Formula & Symmetry & System & Functional & Remark & Result \\
\hline
YAl$_{3}$N$_{4}$ & Cm & Sc atom occupying an Al lattice site, an ordered alloy, on the 2a site with 4 N neighbours at a mean 1.95 Å & r2SCAN & this charge state isn't settled & scandium Bader net charge at a total defect charge of +2 1.84 e \\
Ta3N5 & Cmcm & Sc on Ta's site, on the 4c site with 6 N neighbours at a mean 2.08 Å & r2SCAN & - & scandium Bader net charge at a total defect charge of +3 1.92 e; scandium Bader net charge at a total defect charge of +2 1.90 e; scandium Bader net charge at a total defect charge of -2 1.97 e \\